Calculated properties

Crystal	Symmetry	Case	Method	Remark	Result
gas-phase dissociative ionization e⁻ + HfBr(NMe2)3 → Hf(NMe2)3 + Br⁺ + 2 e⁻	-	-	PBE0-D3(BJ)//ωB97X-D3(BJ)	not checked against measurements	thermochemical threshold energy at 0 K 16.73 eV
clean (100) surface of silicon with p(2×2) ordering of buckled dimers	-	C atom (bonded to 3 H and N; one of 6 alike) of intact adsorbed SiH(NMe2)3, coverage 0.85 per nm²	PBEsol ΔSCF on r2SCAN+rVV10 geometries	its lab check passed, but had no case like this; at best metastable, as a reacted form is lower	core-level C 1s binding energy (from the vacuum level of the adsorbate-free surface, calibrated to one measured line) 292.49 eV
sulfur replacing aluminum at a Σ9 (221)/[1$\bar{1}$0] symmetrical tilt grain boundary in NiAl with the CsCl structure	-	1.35 solute atoms per nm²	r2SCAN + Landauer transport	this method missed its lab check on pure metals' clean boundaries; a lower structure may exist; may not be converged	specific resistance added to the clean boundary's -0.020 fΩ m²; specific resistance 1.09 fΩ m²; mean electron reflection probability 53.7 %; Landauer conductance per area 0.4907 ×10¹⁵ S/m²
unmodified molybdenum (110)	-	ordered monolayer of the carboxylic acid C11H5F17O2 (R-COOH → RCOO* + ½ H2, R = 1H,1H,2H,2H-perfluorodecyl), 2.38 molecules per nm², 1 per cell	rev-vdW-DF2	not checked against measurements; a carboxylate has bent over, and binds through its carbon too	reaction energy per molecule (from the uncoated surface and the gas, negative if favourable) -3.01 eV; reaction energy per area (from the uncoated surface and the gas, negative if favourable) -7.2 eV/nm²
gas-phase electron–N$_2$O collision process yielding the N$_2$⁺ fragment ion, a neutral O atom and 2 free electrons	-	parent molecule: nitrous oxide	r2SCAN-D4//ωB97X-D3(BJ)	-	thermochemical threshold energy at 0 K 17.78 eV
RuO$_2$⁻ + H dissociation channel of electron attachment to an isolated RuO$_2$H molecule	-	-	PBE0-D3(BJ)//ωB97X-D3(BJ)	not checked against measurements	thermochemical threshold energy at 0 K 0.33 eV
an isolated pair of neutral W and Hg atoms	-	lowest electronic state found	scalar-relativistic r2SCAN	-	highest occupied orbital energy (1 Å apart) -4.75 eV; highest occupied orbital energy (1.1 Å apart) -4.96 eV; highest occupied orbital energy (1.2 Å apart) -4.95 eV; highest occupied orbital energy (1.3 Å apart) -4.71 eV; highest occupied orbital energy (1.4 Å apart) -4.24 eV; highest occupied orbital energy (1.5 Å apart) -4.28 eV
wurtzite CoO(0001) with 5.7 bridging OH per nm² (a model of cobalt's native oxide)	-	reaction HfCl4 → HfCl3* + Cl*, 1.40 nm² cell, gas at 10 Pa	transition-state theory on rev-vdW-DF2//r2SCAN+rVV10	this method missed its lab check on sticking probabilities; includes a rearrangement of the surface; this method nearly closes the oxide's gap	Arrhenius activation energy of the reaction from the adsorbed state (250 °C) 0.32 eV; log10 of the rate constant of the reaction from the adsorbed state in s⁻¹ (250 °C) 9.2
amorphous In-Zn mixed oxide with a molar In-to-Zn ratio of 1:2	-	O atom (neighbours Zn at 1.89 Å (which has 3 O), Zn at 1.99 Å (3 O), Zn at 2.03 Å (4 O), Zn at 2.31 Å (5 O), In at 2.64 Å (6 O); 2.53 Å from the defect) at an O vacancy (charge +1; the missing O was bonded to 3 Zn; nearest metals Zn at 1.7 Å, Zn at 1.8 Å, Zn at 2.1 Å, Zn at 2.9 Å and Zn at 3.2 Å)	HSE06 on r2SCAN geometries	not checked against measurements; a learned potential made the glass; it may ionize in a larger cell; this form is never the stable one in HSE06	isotropic ¹⁷O hyperfine coupling -40.6 MHz; principal ¹⁷O hyperfine value (smallest in size) -29.0 MHz; principal ¹⁷O hyperfine value (middle in size) -29.2 MHz; principal ¹⁷O hyperfine value (largest in size) -63.5 MHz
InGaZnO$_4$ in the amorphous phase	-	In atom (bonded to 5 O; 3.49 Å from the defect) at interstitial H (charge -1; as a hydroxyl; nearest metals Zn at 2.6 Å, Zn at 2.7 Å, In at 2.7 Å, Ga at 3.1 Å and Ga at 3.3 Å)	r2SCAN	such values missed their lab check, which had only other elements; a learned potential made the glass; metals trap two of the electrons, and in HSE06 such forms are almost never as stable as charge +1; includes a lasting rearrangement of the glass	quadrupole coupling C_Q of ¹¹⁵In -229 MHz; field-gradient asymmetry η 0.83
InP	F$\bar{4}$3m, cubic	in hydrostatic tension	PBEsol	-	hydrostatic tensile stress (at 0.8% mean linear strain) 1.51 GPa; hydrostatic tensile stress (at 2% mean linear strain) 3.44 GPa; hydrostatic tensile stress (at 4% mean linear strain) 5.93 GPa; hydrostatic tensile stress (at 6% mean linear strain) 7.69 GPa; hydrostatic tensile stress (at 8% mean linear strain) 8.86 GPa; hydrostatic tensile stress (at 10% mean linear strain) 9.58 GPa
methylated amorphous SiO2 (a model of SiOCH), with 2.8 Si-CH3 and 1.4 OH per nm²	-	reaction O-H* + Ru(acac)3 → O-Ru(acac)2* + Hacac (Ru(acac)3 = tris(acetylacetonato)ruthenium) at a full inhibitor layer of (dimethylamino)trimethylsilane (bound by SiMe3(NMe2) + H* → SiC3H9* + C2H7N; 0.7 per nm²), 1.45 nm² cell, gas at 10 Pa	transition-state theory on rev-vdW-DF2//r2SCAN+rVV10	not checked against measurements; an unconfirmed saddle; crowded by its periodic images; one patch of a glass that a learned potential made; the separated products may be too high; the slab may have a lower form; with estimated vibrations	log10 of the net rate per site in s⁻¹, ignoring competing reactions (150 °C) -16.2; log10 of the net rate per site in s⁻¹, ignoring competing reactions (250 °C) -13.4; log10 of the net rate per site in s⁻¹, ignoring competing reactions (350 °C) -11.8
elementary step Zn(C$_2$H$_5$)$_2$* + * → Zn(C$_2$H$_5$)* + C$_2$H$_5$* on Ir(111)	-	-	optB88-vdW//rev-vdW-DF2	this method puts whole depositions too far uphill	reaction energy (each species adsorbed separately) -0.82 eV
(110)-oriented rutile TiO$_2$ with a bare surface	-	reaction Ti* + CH3OH(g) → Ti(OCH3)* + H* (on O) at a top Ti atom (originally bonded to 5 O), 1.15 nm² cell	HSE06-D3(BJ)//r2SCAN+rVV10	not checked against measurements; sensitive to the slab's thickness	reaction energy of the ligand's uptake -1.50 eV
gas-phase reaction Ta(OH)4 → Ta(OH)3 + OH	-	-	a collision-limit estimate on CCSD(T)//PBE0-D3(BJ)	not checked against measurements	log10 of an upper bound on the high-pressure rate constant in s⁻¹ (200 °C) -29.2; log10 of an upper bound on the high-pressure rate constant in s⁻¹ (300 °C) -21.1; log10 of an upper bound on the high-pressure rate constant in s⁻¹ (400 °C) -15.4
Cl-terminated Si(001)-(2×1)	-	reaction P(SiH3)3(g) + Cl* → P(SiH3)2* + SiH3Cl(g) (exchange with a surface group; the two bonds swap partners) at a surface Ge atom next to Ge, 2.36 nm² cell	r2SCAN+rVV10	not checked against measurements; includes a rearrangement after desorption	desorption energy of the gaseous product -0.34 eV
In-Ga-Zn oxide (amorphous, 4:2:3 metal atomic ratio)	-	In atom (bonded to 5 O; 3.88 Å from the defect) at interstitial H (charge -1; as a hydroxyl; nearest metals Zn at 2.5 Å, In at 2.5 Å, In at 2.5 Å, In at 2.7 Å and Zn at 2.9 Å)	r2SCAN	such values missed their lab check, which had only other elements; a learned potential made the glass; it may ionize in a larger cell; metals trap two of the electrons, and in HSE06 such forms are almost never as stable as charge +1	quadrupole coupling C_Q of ¹¹⁵In 223 MHz; field-gradient asymmetry η 0.80
vacancy of Se in free-standing monolayer WSe2 (2H) under 2% biaxial compression	-	-	rev-vdW-DF2	not checked against measurements	formation energy when neutral (from solid Se) 2.27 eV; formation energy when neutral (W-rich) 1.55 eV; formation energy when neutral (Se-rich) 2.27 eV
defect-free O site near the all-amorphous interface of Al$_2$O$_3$ on In$_3$GaZn$_2$O$_8$	-	4.2 Å into the amorphous In3GaZn2O8 from interface 2, total charge +1, reaction: O-H → H on another O, sought towards the channel's middle	HSE06	one path at one site in one model; the products have a lower arrangement; not checked against measurements	reverse barrier 0.48 eV; reaction energy (final less initial state) -0.27 eV
Al	Fm$\bar{3}$m, cubic	in shear on (111) along [1-10], other stresses relaxed	PBEsol	past the first instability in r2SCAN	true shear stress (at 17.5% shear strain) 3.73 GPa; true shear stress (at 19.4% shear strain) 3.80 GPa; true shear stress (at 21% shear strain) 3.75 GPa; true shear stress (at 21.9% shear strain) 3.68 GPa; true shear stress (at 22.8% shear strain) 3.59 GPa; true shear stress (at 24.5% shear strain) 3.26 GPa
gas-phase reaction AlH2F → AlF + H2	-	-	r2SCAN-D4//ωB97M-V	the same calculation in ωB97M-V missed its lab check on main-group barriers; the program warned about an electronic state	activation enthalpy at 298 K (one step) 315.6 kJ/mol
bulk solid SbF$_3$	-	molecular crystal, space group Ama2, 2 formula units per primitive cell	rev-vdW-DF2	this method missed its lab check on differences between like compounds; probably too high, as the crystal has no thermal expansion or disorder; the crystal's bond lengths may be wrong, to judge by measurements	sublimation entropy at 298 K and 1 bar 178 J/(mol K)
gas-phase dissociative electron attachment e⁻ + SiF3(StBu) → SiF3⁻ + StBu	-	-	r2SCAN-D4//ωB97X-D3(BJ)	not checked against measurements	thermochemical threshold energy at 0 K 1.74 eV
cubic AsB	F$\bar{4}$3m, cubic	substitutional iron impurity at the boron site, neutral, 1 unpaired electron, 1e20 defects/cm³	PBEsol (partly with r2SCAN force constants) + T-matrix and Boltzmann transport	the same calculation in r2SCAN missed its lab check; leaves out scattering by the defect's spin or reorientation; rough, as its spin state depends on the k-points	lattice thermal conductivity at 300 K (with only the defect's mass change) 323 W/(m K); lattice thermal conductivity at 300 K (with only the defect's force-constant change) 90.3 W/(m K)